We ran MACE-MPA-0 (machine-learned potential) on CaRh2C2 [Fddd] and found that its compression modulus is 139 GPa. We ran r2SCAN on Gd₄O₄SeS [C2/m, no. 12] and found that its compression modulus is 117 GPa. When MnCoAl [P4/nmm, no. 129] is calculated with HSE06 (remark: doubtful), the compression modulus is 76 GPa. We ran PBEsol on BaRaSr₄S₆ [C2/m, no. 12] and found that its compression modulus is 50 GPa. When TaV₂C₂ [R3̄m, no. 166] is calculated with PBEsol, the compression modulus is 254 GPa. We ran PET-OMAD-S (machine-learned potential) on InBNP [R3m] and found that its compression modulus is 131 GPa. When Ga₅AlN₆ [Cmmm, no. 65] is calculated with PET-OMat-S (machine-learned potential), the compression modulus is 213 GPa. When Ga₄SnO₈ [C2/m, no. 12] is calculated with PBEsol, the compression modulus is 154 GPa.